Computed values

Formula & Symmetry & Case & Functional & Remark & Result \\
\hline
ferroelectric orthorhombic HfO$_{2}$ & - & Si replacing Hf complexed with H in an interstitial position (Si$_{\mathrm{Hf}}$–H$_{\mathrm{i}}$), charge +1, C1 symmetry, atom: the defect's H, with 1 O and 1 Hf as neighbours & r²SCAN & - & single-atom spring constant k$_{max}$ along the stiffest direction with all other atoms clamped 41.6 eV/Å²; on-site force constant along the intermediate principal axis (all other atoms fixed) 5.08 eV/Å²; self-force constant along the softest principal axis with the rest of the lattice frozen 1.15 eV/Å²; H − D isotopic difference in harmonic zero-point vibrational energy (ZPVE) 89 meV \\
GaN & - & F in an interstitial position (F$_{\mathrm{i}}$), charge +1, C1 symmetry, atom: the defect's F, with 1 N and 1 Ga as neighbours & r²SCAN & - & single-atom spring constant k$_{max}$ along the stiffest direction with all other atoms clamped 27.5 eV/Å²; on-site force constant along the intermediate principal axis (all other atoms fixed) 4.68 eV/Å²; self-force constant along the softest principal axis with the rest of the lattice frozen 0.74 eV/Å² \\
quartz (SiO$_{2}$) & P3$_{2}$21, #154 & F replacing O (F$_{\mathrm{O}}$), charge -1, C1 symmetry, atom: the defect's F, with 1 Si as neighbours & r²SCAN & - & single-atom spring constant k$_{max}$ along the stiffest direction with all other atoms clamped 19.7 eV/Å²; on-site force constant along the intermediate principal axis (all other atoms fixed) 5.56 eV/Å²; self-force constant along the softest principal axis with the rest of the lattice frozen 4.90 eV/Å² \\
hafnon (HfSiO$_{4}$) & - & Hf vacancy complexed with H in an interstitial position (V$_{\mathrm{Hf}}$–H$_{\mathrm{i}}$), charge -3, C1 symmetry, atom: the defect's H, with 1 O as neighbours & r²SCAN & - & single-atom spring constant k$_{max}$ along the stiffest direction with all other atoms clamped 44.6 eV/Å²; on-site force constant along the intermediate principal axis (all other atoms fixed) 2.81 eV/Å²; self-force constant along the softest principal axis with the rest of the lattice frozen 0.66 eV/Å²; H − D isotopic difference in harmonic zero-point vibrational energy (ZPVE) 83 meV \\
sinoite (Si$_{2}$N$_{2}$O) & - & O antisite on the N site complexed with a Si vacancy (O$_{\mathrm{N}}$–V$_{\mathrm{Si}}$), charge -3, C1 symmetry, atom: the defect's O, with 2 Si as neighbours & r²SCAN & - & single-atom spring constant k$_{max}$ along the stiffest direction with all other atoms clamped 65.1 eV/Å²; on-site force constant along the intermediate principal axis (all other atoms fixed) 8.02 eV/Å²; self-force constant along the softest principal axis with the rest of the lattice frozen 4.99 eV/Å² \\
beta-Si$_{3}$N$_{4}$ & - & C replacing Si complexed with H in an interstitial position (C$_{\mathrm{Si}}$–H$_{\mathrm{i}}$), charge +1, C1 symmetry, atom: the defect's H, with 1 N as neighbours & r²SCAN & - & single-atom spring constant k$_{max}$ along the stiffest direction with all other atoms clamped 45.4 eV/Å²; on-site force constant along the intermediate principal axis (all other atoms fixed) 4.67 eV/Å²; self-force constant along the softest principal axis with the rest of the lattice frozen 0.87 eV/Å²; H − D isotopic difference in harmonic zero-point vibrational energy (ZPVE) 89 meV \\
ordered Hf$_{0.5}$Zr$_{0.5}$O$_{2}$ & Pc, #7 & H in an interstitial position complexed with H in an interstitial position (H$_{\mathrm{i}}$–H$_{\mathrm{i}}$), polar orthorhombic phase, Hf and Zr in alternate (001) planes, charge 0, C1 symmetry, atom: the other of the defect's two H, with 1 H, 1 Zr and 2 Hf as neighbours & r²SCAN & - & single-atom spring constant k$_{max}$ along the stiffest direction with all other atoms clamped 35.0 eV/Å²; on-site force constant along the intermediate principal axis (all other atoms fixed) 4.49 eV/Å²; self-force constant along the softest principal axis with the rest of the lattice frozen 1.71 eV/Å²; H − D isotopic difference in harmonic zero-point vibrational energy (ZPVE) 77 meV \\
monoclinic ZrO$_{2}$ & - & H in an interstitial position complexed with a native O interstitial (H$_{\mathrm{i}}$–O$_{\mathrm{i}}$), charge +1, at a 3-fold site of O, C1 symmetry, atom: the defect's H, with 1 O and 1 Zr as neighbours & r²SCAN & - & single-atom spring constant k$_{max}$ along the stiffest direction with all other atoms clamped 44.3 eV/Å²; on-site force constant along the intermediate principal axis (all other atoms fixed) 2.70 eV/Å²; self-force constant along the softest principal axis with the rest of the lattice frozen 2.16 eV/Å²; H − D isotopic difference in harmonic zero-point vibrational energy (ZPVE) 90 meV \\
α-Al$_{2}$O$_{3}$ & - & C replacing O complexed with H in an interstitial position (C$_{\mathrm{O}}$–H$_{\mathrm{i}}$), charge +1, C1 symmetry, atom: the defect's H, with 1 C and 2 Al as neighbours & r²SCAN & - & single-atom spring constant k$_{max}$ along the stiffest direction with all other atoms clamped 35.5 eV/Å²; on-site force constant along the intermediate principal axis (all other atoms fixed) 5.34 eV/Å²; self-force constant along the softest principal axis with the rest of the lattice frozen 4.11 eV/Å²; H − D isotopic difference in harmonic zero-point vibrational energy (ZPVE) 94 meV \\
cubic In$_{2}$O$_{3}$ & - & Si replacing In complexed with H in an interstitial position (Si$_{\mathrm{In}}$–H$_{\mathrm{i}}$), charge +2, C1 symmetry, atom: the defect's H, with 1 O as neighbours & r²SCAN & - & single-atom spring constant k$_{max}$ along the stiffest direction with all other atoms clamped 40.1 eV/Å²; on-site force constant along the intermediate principal axis (all other atoms fixed) 3.60 eV/Å²; self-force constant along the softest principal axis with the rest of the lattice frozen 3.10 eV/Å²; H − D isotopic difference in harmonic zero-point vibrational energy (ZPVE) 92 meV \\
InP & - & P antisite on the In site complexed with Si replacing In (P$_{\mathrm{In}}$–Si$_{\mathrm{In}}$), charge +1, Cs symmetry, atom: the defect's P, with 3 P as neighbours & r²SCAN & the defect has a further local mode, which wasn't calculated; further local modes may be missing & single-atom spring constant k$_{max}$ along the stiffest direction with all other atoms clamped 9.55 eV/Å²; on-site force constant along the intermediate principal axis (all other atoms fixed) 9.17 eV/Å²; self-force constant along the softest principal axis with the rest of the lattice frozen 6.72 eV/Å² \\
4H-SiC & P6$_{3}$mc, #186 & Mg replacing Si complexed with N replacing C (Mg$_{\mathrm{Si}}$–N$_{\mathrm{C}}$), 4H polytype, charge -1, Cs symmetry, atom: the defect's N, with 3 Si and 1 Mg as neighbours & r²SCAN & - & single-atom spring constant k$_{max}$ along the stiffest direction with all other atoms clamped 24.8 eV/Å²; on-site force constant along the intermediate principal axis (all other atoms fixed) 23.8 eV/Å²; self-force constant along the softest principal axis with the rest of the lattice frozen 16.7 eV/Å² \\
GaP & - & O replacing P complexed with Zn replacing Ga (O$_{\mathrm{P}}$–Zn$_{\mathrm{Ga}}$), charge 0, C3v symmetry, atom: the defect's O, with 3 Ga as neighbours & r²SCAN & - & single-atom spring constant k$_{max}$ along the stiffest direction with all other atoms clamped 9.33 eV/Å²; on-site force constant along the intermediate principal axis (all other atoms fixed) 9.28 eV/Å²; self-force constant along the softest principal axis with the rest of the lattice frozen 4.02 eV/Å² \\
diamond cubic Si & Fd-3m & Se on Si's site next to interstitial O, charge +1, Cs symmetry, atom: the defect's O, with 2 Si as neighbours & r²SCAN & - & single-atom spring constant k$_{max}$ along the stiffest direction with all other atoms clamped 58.8 eV/Å²; on-site force constant along the intermediate principal axis (all other atoms fixed) 4.05 eV/Å²; self-force constant along the softest principal axis with the rest of the lattice frozen 1.45 eV/Å² \\
β-Ga2O3 & C2/m & F on O's site next to interstitial H, charge 0, at a 3-fold site of O, C1 symmetry, atom: the defect's F, with 3 Ga and 1 H as neighbours & r²SCAN & - & single-atom spring constant k$_{max}$ along the stiffest direction with all other atoms clamped 14.5 eV/Å²; on-site force constant along the intermediate principal axis (all other atoms fixed) 5.80 eV/Å²; self-force constant along the softest principal axis with the rest of the lattice frozen 3.19 eV/Å² \\
2H-MoS$_{2}$ & - & N replacing S complexed with Ta replacing Mo (N$_{\mathrm{S}}$–Ta$_{\mathrm{Mo}}$), 2H polytype, at the measured lattice, charge 0, Cs symmetry, atom: the defect's N, with 2 Mo and 1 Ta as neighbours & r²SCAN & - & single-atom spring constant k$_{max}$ along the stiffest direction with all other atoms clamped 18.5 eV/Å²; on-site force constant along the intermediate principal axis (all other atoms fixed) 17.1 eV/Å²; self-force constant along the softest principal axis with the rest of the lattice frozen 14.0 eV/Å² \\
GaAs & - & N replacing As complexed with H in an interstitial position (N$_{\mathrm{As}}$–H$_{\mathrm{i}}$), charge +1, C3v symmetry, atom: the defect's H, with 1 N as neighbours & r²SCAN & - & single-atom spring constant k$_{max}$ along the stiffest direction with all other atoms clamped 38.2 eV/Å²; on-site force constant along the intermediate principal axis (all other atoms fixed) 2.66 eV/Å²; self-force constant along the softest principal axis with the rest of the lattice frozen 2.66 eV/Å²; H − D isotopic difference in harmonic zero-point vibrational energy (ZPVE) 86 meV \\
tungstenite (WS$_{2}$) & P6$_{3}$/mmc, #194 & C replacing S (C$_{\mathrm{S}}$), 2H polytype, at the measured lattice, charge 0, C3v symmetry, atom: the defect's C, with 3 W as neighbours & r²SCAN & - & single-atom spring constant k$_{max}$ along the stiffest direction with all other atoms clamped 18.8 eV/Å²; on-site force constant along the intermediate principal axis (all other atoms fixed) 18.4 eV/Å²; self-force constant along the softest principal axis with the rest of the lattice frozen 17.2 eV/Å² \\